Computed values

At the RPBE ΔSCF on r²SCAN+rVV10 geometries level, a Ru atom (in C5H5Ru; bonded to 5 C, and to O and 2 Pt of the surface) of the adsorbed product of the step RuCp2 → Ru(C5H5)* + C5H5* on Pt(111)-(2×2)-O (θ = 1/4, fcc sites) (coverage 0.94 × 10¹⁴ cm⁻²) (remark: not checked against measurements; the program warned about the relaxation's electronic state; the product may have lower forms; less sure for a transition metal in a compound) shows a core-level Ru 3d5/2 binding-energy shift (relative to Ru bonded to 10 C in gaseous RuCp2, after adding the adsorbate-free surface's work function) of 0.10 eV. According to r²SCAN ΔSCF on r²SCAN+rVV10 geometries, a Ru atom (bonded to 6 C, and to 4 W of the surface) of intact adsorbed Ru(EtCp)2 on bare W(110) (coverage 0.88 per nm²) (remark: not checked against measurements; partly dissociated, with a bond stretched by over 18%; less sure for a transition metal in a compound) has a core-level Ru 3d5/2 binding-energy shift (relative to Ru bonded to 10 C in gaseous Ru(EtCp)2, after adding the adsorbate-free surface's work function) of -0.57 eV, an initial-state part of the Ru 3d5/2 shift (relative to Ru bonded to 10 C in gaseous Ru(EtCp)2, after adding the adsorbate-free surface's work function) of 2.21 eV and a final-state (screening) part of the Ru 3d5/2 shift (relative to Ru bonded to 10 C in gaseous Ru(EtCp)2, after adding the adsorbate-free surface's work function) of -2.78 eV.